Calculated properties

Calculations on Y2W3Si4 [P21/c, No. 14] with r2SCAN yield a permittivity at 633 nm (ε1) of 5.1 and a permittivity at 633 nm (ε2) of 19.
Calculations on TiMnRu2 [Fm-3m, No. 225] with r2SCAN yield a colour CIELAB (L*) of 80, a colour CIELAB (a*) of 0.00, a colour CIELAB (b*) of -3 and a colour CIELAB (C*) of 3.
Calculations on CuInW2O8 [C2/c, No. 15] with r2SCAN yield an electron density of states mass of 3.7 m_e, an effective density of conduction states at 300 K of 1.8e+20 per cm³, a distance to the next conduction band of 0.28 eV, a hole mass of 3.4 m_e, a hole density of states mass of 5.9 m_e and an effective density of valence states at 300 K of 3.6e+20 per cm³.
Calculations on La2Ir4Sb3As [P-4m2, No. 115] with r2SCAN yield an interband ε2 (3 eV) of 11 and an interband ε2 (5 eV) of 8.9.
With r2SCAN, we obtain for Na5NbO5 [C2/c, No. 15] an electrons per atom (filled shells, Nb 4d) of 2.7, a band centre from the valence band top (filled shells, Nb 4d) of -3.07 eV, an electrons per atom (filled shells, O 2p) of 5.1 and a band centre from the valence band top (filled shells, O 2p) of -1.59 eV.
Calculations on Sc3Ru3SiSb2 [P-62m, No. 189] with r2SCAN yield a colour CIELAB (L*) of 75, a colour CIELAB (a*) of 2, a colour CIELAB (b*) of 0.00 and a colour CIELAB (C*) of 2.
Calculations on NaLiReBr6 [P-31c] with r²SCAN+rVV10 shifted to the HSE06 gap yield a refractive index at long wavelengths of 2.04, an electronic permittivity of 4.16, a refractive index at 589 nm of 2.15, a birefringence at long wavelengths of 0.006, a birefringence at 589 nm of 0.014 and an onset of direct absorption at 1 per μm of 2.81 eV.
Calculations on C16H15NO4S [P-1] with r²SCAN+rVV10 yield an electrons per atom (filled shells, N 2p) of 3.7, a band centre from the valence band top (filled shells, N 2p) of -6.04 eV, an electrons per atom (filled shells, S 3p) of 2.8 and a band centre from the valence band top (filled shells, S 3p) of -5.02 eV.
Calculations on Sr2AmSbO6 [P21/c, No. 14] with r2SCAN yield a sizes of spin moments (with spin-orbit coupling, Am) of 5.17 μB and a net spin moment (with spin-orbit coupling) of 5.84 μB per formula unit.
With r²SCAN+rVV10, we obtain for C14H14O4 [P21, No. 4] an electrons per atom (filled shells, C 2p) of 2.7, a band centre from the valence band top (filled shells, C 2p) of -5.09 eV, an electrons per atom (filled shells, H 1s) of 0.7, a band centre from the valence band top (filled shells, H 1s) of -5.46 eV, an electrons per atom (filled shells, O 2p) of 4.5 and a band centre from the valence band top (filled shells, O 2p) of -3.81 eV.
With r2SCAN, we obtain for Ga5Al7 [C2/m] a shear modulus of 18.5 GPa, a Young's modulus of 51.3 GPa, a Poisson ratio of 0.39, a density of 4.50 g/cm³, a hydrostatic bulk modulus of 75.5 GPa and a universal anisotropy index of 0.74.
Calculations on Sc3Ni2Ag [P4/mmm] with r2SCAN yield a reflectance (450 nm) of 35 %, a reflectance (550 nm) of 34 %, a reflectance (633 nm) of 40 % and a reflectance (650 nm) of 43 %.
With r2SCAN, we obtain for Rh3CuZn4 [I4/mmm, No. 139] a volume of 13 Å³ per atom.
Calculations on Ag3Bi3ZrSe8 [R-3m, No. 166] with r²SCAN shifted to the HSE06 gap with spin–orbit coupling yield a refractive index at long wavelengths of 4.21, an electronic permittivity of 17.7, a refractive index at 589 nm of 4.78, a birefringence at long wavelengths of 0.566, a birefringence at 589 nm of 0.234 and an onset of direct absorption at 1 per μm of 1.29 eV.
Calculations on CaMg4Ag5 [P4/mmm] with r2SCAN yield a unscreened plasma energy of free electrons of 7.09 eV, a least unscreened plasma energy over polarisations of 6.48 eV, a lowest plasmon of 8.30 eV, a plasmonic quality −ε1/ε2 at 633 nm of 1.3, a sunlight absorbed by an opaque piece of 17 % and a daylight through a 10 nm film of 31 %.
Calculations on Pd5PtSn4 [Immm, No. 71] with r2SCAN yield a reflectance (450 nm) of 52 %, a reflectance (550 nm) of 55 %, a reflectance (633 nm) of 52 % and a reflectance (650 nm) of 53 %.
With r²SCAN+U, we obtain for Sn3MoF9 [Cc] a bulk modulus of 14 GPa.
With r²SCAN+rVV10, we obtain for Tl3NbSe2S2 [Fmm2, No. 42] a calculated band gap of 1.9 eV.
With r2SCAN, we obtain for Mg6RhAg5 [Immm, No. 71] an electrons per atom (filled shells, Rh 4d) of 9.0, a band centre from the Fermi level (filled shells, Rh 4d) of -1.96 eV, an electrons per atom (filled shells, Ag 4d) of 9.9 and a band centre from the Fermi level (filled shells, Ag 4d) of -5.39 eV.
Calculations on BaMoN3 [C2/m, No. 12] with r²SCAN shifted to the HSE06 gap yield a refractive index at long wavelengths of 3.09, an electronic permittivity of 9.53, a refractive index at 589 nm of 2.93, a birefringence at long wavelengths of 1.022, a birefringence at 589 nm of 1.193 and an onset of direct absorption at 1 per μm of 1.28 eV.
Calculations on NaHgAlCl4 [P21/m, No. 11] with r²SCAN+rVV10 yield a calculated least direct gap with spin-orbit coupling of 3.81 eV.
With r²SCAN shifted to the HSE06 gap, we obtain for Ba2CaCu2ZnO6 [P4/mmm, No. 123] a refractive index at 589 nm (across c) of 2.91 and a refractive index at 589 nm (along c) of 2.08.
Calculations on C4H4ON2S [P-1] with r²SCAN+rVV10 yield a calculated band gap of 3.2 eV.
With r2SCAN, we obtain for Ca2RhPt3Ga4 [P-4m2, No. 115] a field gradient Vzz (Ca) of 0.80 ×10²¹ V/m², a field gradient's asymmetry (Ca) of 0.09, a quadrupole coupling size (Ca) of 0.787 MHz, a highest NQR line (Ca) of 0.168 MHz, a field gradient Vzz (Rh) of 5.18 ×10²¹ V/m² and a field gradient's asymmetry (Rh) of 0.00.